Simulation summary

aluminum trifluoride (AlF₃), primary F recoil, α-AlF3 structure, bonded to 2 Al, 176-atom cell at 0 K, kicked along [0.76 0.24 -1 0.91], 28° from pointing at a bonded neighbour, on a line that passes 0.7 Å from the F atom 5.0 Å ahead, one trajectory after a recoil of 46.9 eV | r²SCAN molecular dynamics | number of surviving Al vacancies: 0.00 | number of surviving F vacancies: 1 | number of surviving interstitials, off-site atoms and antisites: 2 | number of atoms that replaced another atom of the same element: 0.00 | distance between the initial and final positions of the primary knock-on atom (PKA): 4.0 Å